GGA-PBEsol gives tetragonal Nb₆ON₅ [I4/mmm, no. 139] an electronic density of states near the Fermi level (within about 0.4 eV) of 0.597 states/eV per atom. MACE-MPA-0 (machine-learned potential) predicts that monoclinic Hf₄VMoN₄ [Cm, no. 8] (remark: without LO-TO splitting) has a highest phonon wavenumber at q = 0 (without LO–TO splitting) of 608 1/cm. EV93 gives rhombohedral C₁₂H₁₂CrO₆ [R3, no. 146] (pressure: 1 GPa) (remark: doubtful: the result may have an error that comes from the set-up or the analysis) an electron effective mass of 6.22 m_0. MACE-MPA-0+D3(BJ) (machine-learned potential) predicts that orthorhombic ScTa₃O₉ [Pnma, no. 62] has a bulk modulus of 92 GPa.